The (110) surface of Heusler ScCu2In [Fm-3m] (6.7 Å film) was studied in DFT (PBEsol), where its surface energy per unit area equals 1.50 J/m².
Within DFT (PBE), the (100) face of orthorhombic CdMnTe$_2$ [Pmn2$_1$, no. 31] (d$_{slab}$ = 9.2 Å) (remark: not the ground state) is found to have a surface energy per unit area of 0.23 J/m².
Within MACE-MPA-0 (machine-learned potential), the (001) face of tetragonal PdSi [P4/nmm, no. 129] (d$_{slab}$ = 15.1 Å) is found to have a surface energy per unit area of 1.21 J/m².
The (110) face of orthorhombic Nb$_2$RhGa [Pmmm, no. 47] (d$_{slab}$ = 11.6 Å) was studied in MACE-MPA-0 (machine-learned potential), where its surface energy per unit area equals 1.78 J/m².
Within EAM (force field), the (010) face of monoclinic FeCo$_2$Pt [C2/m, no. 12] (d$_{slab}$ = 5.2 Å) is found to have a surface energy per unit area of 2.56 J/m².
The (010) face of orthorhombic Si$_2$N$_2$O [Cmc2$_1$, no. 36] (d$_{slab}$ = 11.0 Å) was studied in r2SCAN+D3(BJ) (remark: doubtful: it includes the strain energy of another functional's geometry), where its surface energy per unit area equals 2.45 J/m².
Within PBEsol+D3, the (100) face of tetragonal ordered Ga$_{0.5}$Al$_{0.5}$P [P$\bar{4}$m2, no. 115] (d$_{slab}$ = 9.7 Å) (remark: doubtful: it includes the strain energy of another functional's geometry) is found to have a surface energy per unit area of 1.10 J/m².
Within DFT (r2SCAN), the (010) face of orthorhombic Ru$_5$Pt [Pmmn, no. 59] (d$_{slab}$ = 6.4 Å) is found to have a surface energy per unit area of 3.09 J/m².
Within PET-OMat-S (machine-learned potential), the (100) face of orthorhombic Li$_2$VAlO$_4$ [Pmmn, no. 59] (d$_{slab}$ = 6.1 Å) is found to have a surface energy per unit area of 0.59 J/m².
Within SevenNet-0 (machine-learned potential), the (11$\bar{2}$0) face of trigonal PtNiAl$_3$ [P3m1, no. 156] (d$_{slab}$ = 8.2 Å) is found to have a surface energy per unit area of 1.10 J/m².
Within PET-MAD-S 1.6 (machine-learned potential), the (11$\bar{2}$0) face of rhombohedral KYS$_2$ [R$\bar{3}$m, no. 166] (d$_{slab}$ = 8.1 Å) is found to have a surface energy per unit area of 0.77 J/m².
Within DFT (r2SCAN), the (10$\bar{1}$0) face of hexagonal close-packed Pd (d$_{slab}$ = 4.7 Å) (remark: doubtful: it includes the strain energy of another functional's geometry) is found to have a surface energy per unit area of 1.47 J/m². Measurements on Pd (fcc, Fm-3m) find a mean surface energy of 2.1 J/m².